DFT results

Within HSE06 ΔSCF on r²SCAN+rVV10 geometries, a surface Ti atom (bonded to 5 O, and to N of the adsorbate; 1.6 Å below the adsorbate-free surface's top heavy atom) beside intact adsorbed aniline on TiO2(001) (anatase, hydroxylated, terminal OH at 4.7 nm⁻²) (0.78 nm⁻² coverage) (remark: the real surface's full reconstruction is left out; less sure, as electrons probably drifted into a level that the hole pulls down; less sure for a transition metal in a compound) is found to have a Ti 2p3/2 relative binding energy (substrate line set to zero) of -0.31 eV.
Within RPBE ΔSCF on r²SCAN+rVV10 geometries, a Ti atom (in C6H18N3Ti; bonded to 3 N, and to 3 N of the surface) of the adsorbed product of the step N-Ti(NEtMe)3* + NH3 → N-Ti(NH2)(NEtMe)2* + HNEtMe (earlier: Ti(NEtMe)4 binds at N-H and loses NEtMe as HNEtMe) on (111) face of TiN with NH filling all positions of the missing next nitrogen layer (1.08 nm⁻² coverage) (remark: not checked against measurements; an idealized termination; the product may have lower forms; less sure for a transition metal in a compound) is found to have a core-level Ti 2p3/2 binding-energy shift (relative to Ti bonded to 4 N in gaseous Ti(NEtMe)4, after adding the adsorbate-free surface's work function) of -2.22 eV.